Calculated properties

Compound	Space group	Case	Functional	Result
GaMo4Te8	F-43m	-	r2SCAN+rVV10	size of the Mo NMR quadrupolar coupling C_Q 1.16 MHz; highest ν_NQR(Mo) 0.326 MHz
CsCd2MnBr8	P-1, triclinic	-	HSE06	calculated smallest direct gap 0.99 eV
La3Pt2Au3	Cmcm, orthorhombic	-	r2SCAN	resistivity–mean free path product along the worst axis 54.8 ×10⁻¹⁶ Ω m²
CePt	Cmcm	-	r2SCAN	λ_dip (reflectance) 730 nm; reflectivity at the dip wavelength 38 %
Sr2NiIrGe2	Ibam, orthorhombic	-	r2SCAN+rVV10	spectral extent of optical hyperbolicity 0.00 eV; mean imaginary dielectric constant ε₂ due to interband transitions at wavelengths of 800 to 2500 nm 23
MgHfIr2	P4/mmm, tetragonal	-	r2SCAN	Hf 5d projected DOS at the Fermi level (states/eV per Hf atom) 0.073; Ir 5d projected DOS at the Fermi level (states/eV per Ir atom) 0.082
Au6SnSb	I4/mmm, tetragonal	-	r2SCAN	heat of formation 0.0 eV per atom
Ca2Pd4Ga3Sn	P-4m2	119Sn Mössbauer spectrum	r2SCAN	Sn Mössbauer shift δ (w.r.t. CaSnO3 or SnO2) 1.76 mm/s; quadrupole splitting ΔE_Q of Sn 0.93 mm/s; main component V_zz of the EFG tensor at Sn -11.2 ×10²¹ V/m²; EFG asymmetry (Sn) 0.00
Hf2MnPd	P4/mmm, tetragonal	-	r2SCAN	absorption cross section per unit volume of a small sphere in water from 400 to 700 nm 12 μm²/μm³; absorption cross section per unit volume of a small sphere in water from 700 to 1350 nm 6.3 μm²/μm³
Ba3U2VO9	P-3m1	-	HSE06	calculated smallest direct gap 1.85 eV
Ba4PtAg	P4/mmm, tetragonal	-	r2SCAN	Ba 5p PDOS per atom integrated over occupied states 6.0; normalized first moment of the occupied Ba 5p projected density of states about E_F -14.62 eV; Pt 5d PDOS per atom integrated over occupied states 9.5; normalized first moment of the occupied Pt 5d projected density of states about E_F -3.00 eV; Ag 4d PDOS per atom integrated over occupied states 9.9; normalized first moment of the occupied Ag 4d projected density of states about E_F -5.23 eV
Mg5ZnIn6	Immm, orthorhombic	-	r2SCAN	real relative permittivity (n² − k²) at 633 nm -33; imaginary part of the dielectric constant at a wavelength of 633 nm 27
NbCuGa	Amm2, orthorhombic	-	r2SCAN	real relative permittivity (n² − k²) at 633 nm -2.4; imaginary part of the dielectric constant at a wavelength of 633 nm 22
ScMg3	P63/mmc	-	r2SCAN	d_NN(Mg–Mg) 3.15 Å; nearest-neighbour bond length d(Sc–Mg) 3.15 Å
Ca3GeSi2O9	P-1	-	r2SCAN	O 2p PDOS per atom integrated over occupied states 5.2; occupied O 2p band centre relative to the VBM -1.92 eV
CaAcMg2	Fm-3m, cubic	-	r2SCAN	absorption cross section per unit volume of a small sphere in water from 400 to 700 nm 21 μm²/μm³; absorption cross section per unit volume of a small sphere in water from 700 to 1350 nm 7.4 μm²/μm³
Y3Ir2Cu	Pnma	-	r2SCAN	plasma frequency ω_p 2.28 eV; Fermi velocity v_F (rms) 2.93 ×10⁵ m/s; ρ·λ 30.1 ×10⁻¹⁶ Ω m²; lowest free-carrier plasma energy 1.61 eV; highest plasma frequency ω_p in any direction 2.82 eV; electrical resistivity times electron mean free path (ρ·λ) for transport along the best axis 19.1 ×10⁻¹⁶ Ω m²
SrPdAu2	R-3m	-	r2SCAN	real relative permittivity (n² − k²) at 633 nm -5.4; imaginary part of the dielectric constant at a wavelength of 633 nm 13
Cu3Ag	R-3m	-	r2SCAN	plasma frequency ω_p 8.74 eV; Fermi velocity v_F (rms) 11.8 ×10⁵ m/s; ρ·λ 7.69 ×10⁻¹⁶ Ω m²; lowest free-carrier plasma energy 8.36 eV; highest plasma frequency ω_p in any direction 8.92 eV; electrical resistivity times electron mean free path (ρ·λ) for transport along the best axis 7.30 ×10⁻¹⁶ Ω m²
MnHfN2	I4_1/amd, tetragonal	-	r2SCAN	resistivity–mean free path product along the worst axis 44.3 ×10⁻¹⁶ Ω m²; charge-current spin polarization P_j -22 %
Pd3Pt4Sb	I4/mmm, tetragonal	-	r2SCAN	interband part of Im ε(ω) at a photon energy of 3 eV 13; interband part of Im ε(ω) at a photon energy of 5 eV 6.0
Cs2TaBr5Cl	I4mm	-	r2SCAN+rVV10	occupied Cl 3p band centre relative to the VBM -4.65 eV
La3MgN3	P4/mmm, tetragonal	-	r2SCAN	mean imaginary dielectric constant ε₂ due to interband transitions at wavelengths of 800 to 2500 nm 7.8
CuIn2	C2/c, monoclinic	-	r2SCAN	interband part of Im ε(ω) at a photon energy of 0.5 eV 57; interband part of Im ε(ω) at a photon energy of 0.75 eV 26; interband part of Im ε(ω) at a photon energy of 1 eV 25; interband part of Im ε(ω) at a photon energy of 1.25 eV 30; interband part of Im ε(ω) at a photon energy of 1.5 eV 31; interband part of Im ε(ω) at a photon energy of 2 eV 27